First-principles data

We ran r²SCAN molecular dynamics on one impact of a neutral 15 eV He atom on clean W(100) (incident along the normal, on a line that passes 1.86 Å from W at the top and 1.99 Å from W at the top, slab at 0 K, depths below the host's highest atom, negative above it) (remark: one trajectory, not a mean) and found that its distance from the impinging particle to its closest neighbor after 17.4 fs of simulation time is 1.35 angstrom, its distance from the impinging particle to its closest neighbor after 20.8 fs of simulation time is 1.37 angstrom, its distance from the impinging particle to its closest neighbor after 22.8 fs of simulation time is 1.15 angstrom, its distance from the impinging particle to its closest neighbor after 30.5 fs of simulation time is 1.30 angstrom, its distance from the impinging particle to its closest neighbor after 41.7 fs of simulation time is 1.97 angstrom and its distance from the impinging particle to its closest neighbor after 50.5 fs of simulation time is 2.24 angstrom. When one impact of a neutral 6.8 eV Xe atom on clean Pt(111) (incident at 45° from the normal, on a line that passes 1.08 Å from Pt at the top and 1.87 Å from Pt at the top, slab at 0 K, depths below the host's highest atom, negative above it) is calculated with r²SCAN molecular dynamics (remark: one trajectory, not a mean), the distance from the impinging particle to its closest neighbor after 129.6 fs of simulation time is 2.23 angstrom, the distance from the impinging particle to its closest neighbor after 135.6 fs of simulation time is 2.25 angstrom, the distance from the impinging particle to its closest neighbor after 193.4 fs of simulation time is 3.11 angstrom, the distance from the impinging particle to its closest neighbor after 247.1 fs of simulation time is 3.48 angstrom, the distance from the impinging particle to its closest neighbor after 273.9 fs of simulation time is 3.80 angstrom and the distance from the impinging particle to its closest neighbor after 327.8 fs of simulation time is 4.70 angstrom. When one impact of a neutral 50 eV Ar atom on pristine Si(100) in the p(2×2) asymmetric-dimer structure (incident along the normal, aimed at a point 0.1 Å from the highest Si atom, on a line that passes 0.10 Å from Si at the top and 1.82 Å from Si 1.4 Å below the top, slab at 0 K, depths below the host's highest atom, negative above it) is calculated with r²SCAN molecular dynamics (remark: one trajectory, not a mean), the distance from the impinging particle to its closest neighbor after 33.1 fs of simulation time is 2.68 angstrom, the distance from the impinging particle to its closest neighbor after 65.4 fs of simulation time is 2.89 angstrom, the distance from the impinging particle to its closest neighbor after 148.3 fs of simulation time is 3.14 angstrom, the distance from the impinging particle to its closest neighbor after 226.3 fs of simulation time is 3.07 angstrom, the distance from the impinging particle to its closest neighbor after 283.3 fs of simulation time is 3.34 angstrom and the distance from the impinging particle to its closest neighbor after 337.3 fs of simulation time is 4.03 angstrom. When one impact of a neutral 36 eV Ar atom on graphite(0001) surface (incident along the normal, on a line that passes 0.08 Å from C at the top and 1.36 Å from C at the top, slab at 0 K, depths below the host's highest atom, negative above it) is calculated with r²SCAN molecular dynamics (remark: one trajectory, not a mean), the distance from the impinging particle to its closest neighbor after 65.7 fs of simulation time is 1.84 angstrom, the distance from the impinging particle to its closest neighbor after 78.4 fs of simulation time is 2.20 angstrom, the distance from the impinging particle to its closest neighbor after 88 fs of simulation time is 3.10 angstrom and the distance from the impinging particle to its closest neighbor after 97.8 fs of simulation time is 3.73 angstrom.